Calculations on the (210) surface of Sr4NiFeGe2O12 in P4/mmm with r2SCAN meta-GGA yield a surface energy γ of 1.17 J m-2.
With r2SCAN meta-GGA, we obtain for a (110) slab of tetragonal Sr₃Ti₂O₇ in P4/mmm a surface energy γ of 1.08 J m-2.
Calculations on Ba4Au2Sc2HfO8 in I4/mmm with r2SCAN meta-GGA yield a low-frequency dielectric constant of 24.1.
With r2SCAN meta-GGA, we obtain for a (121) slab of orthorhombic W₄CoNiB₄ in Pmmm (no spin) a surface energy γ of 3.44 J m-2.
Calculations on BiZnReO7 in P-3 with HSE06 hybrid DFT yield a computed electronic band gap of 2.52 eV.
With r2SCAN meta-GGA, we obtain for trigonal Sc₂HfN₃ in P3̄m1 a theoretical density of 7.51 g/cc, an E_coh of 6.95 eV per atom and a density of states at the Fermi level of 0.173 per eV per atom.
With the study of adsorption in HSE06+D4 (starting from r²SCAN's structures), we obtain for a (0001) slab of trigonal Ca₃Lu₂O₆ in P3̄m1 an energy change on fluorine adsorption using the HSE06 hybrid functional with Grimme's D4 dispersion of 2.23 eV.
With r2SCAN meta-GGA, we obtain for the (0001) surface of Cs4La7Th5Ge10Se14 in P3m1 a surface energy γ of 0.03 J m-2.
Calculations on trigonal Na₃AlO₂ in P3̄m1 with r2SCAN meta-GGA yield a mean atomic volume of 14.8 A^3/atom.
With r2SCAN meta-GGA, we obtain for a (101̄0) slab of trigonal Pb₄CuV₃O₁₂ in P3̄ (remark: perhaps lowered by a distortion) a surface energy γ of 0.39 J m-2.
Calculations on a (011̄8) slab of rhombohedral GaSCl in R3m with r²SCAN+rVV10 (remark: may be polar) yield a surface energy γ of 0.49 J m-2.
With r2SCAN meta-GGA, we obtain for Ho₂Ge₂O₇ pyrogermanate (remark: 4f moments left out) a total magnetic moment per atom of 0.00 μB/atom.
Calculations on stishovite (silica) with r²SCAN0 yield a total magnetic moment per atom of 0.00 μB/atom.
With r2SCAN meta-GGA, we obtain for triclinic Pa₂GeO₆ in P1̄ a computed smallest direct gap of 2.09 eV.
Calculations on orthorhombic CsBi₂CuSe₄ in Cmc2₁ with r²SCAN+rVV10 yield a bulk modulus of 30 GPa.
With r²SCAN+rVV10, we obtain for the (21-31) surface of Ge28Sb3 in R3m a surface energy γ of 1.10 J m-2.
Calculations on Ni3Sn-type lanthanum trialuminide with r2SCAN meta-GGA yield a shear modulus of 42 GPa and a Young's modulus E of 103 GPa.
Calculations on monoclinic BaBi₂O₄ in C2/m with r²SCAN+rVV10 yield a mean atomic volume of 18.8 A^3/atom.
With r2SCAN meta-GGA, we obtain for monoclinic La₅O₆ in C2/m a total magnetic moment per atom of 0.00 μB/atom.
With r2SCAN meta-GGA, we obtain for monoclinic GaV₃O₉ in C2/c a mean atomic volume of 15.0 A^3/atom.
With r2SCAN meta-GGA, we obtain for triclinic Na₄BeGaGe₄O₁₂(OH) in P1 a mean atomic volume of 14.1 A^3/atom.
With r2SCAN meta-GGA, we obtain for trigonal CdAl₂B₃ in P3̄m1 a mean atomic volume of 11.5 A^3/atom.
With r²SCAN+U, we obtain for orthorhombic Ba₂CoSbO₆ in Amm2 a highest magnetic moment on any atom of 2.91 Bohr magnetons, a net magnetization of 0.00 T and an energy by which FM order is favored over the best competing order of -21 meV per magnetic atom.
Calculations on Sc3Ti4WN8 in R-3m with r2SCAN meta-GGA yield an E_f of -1.80 eV per atom.